DFT results

Ti2MoS4Se2 [#187] by HSE06+D3(BJ) -> mean density of states in a window of roughly ±0.2 eV centred on EF 0.162 states/eV per atom
VRu2Zn [#123], -0.5% uniaxial strain along [110] by vdW-DF-cx -> mean density of states in a window of roughly ±0.2 eV centred on EF 0.683 states/eV per atom, mean Fermi speed 3.534 10⁵ m/s, energy relative to the unstrained structure 0.309 meV per atom, tension-positive uniaxial stress -1.413 GPa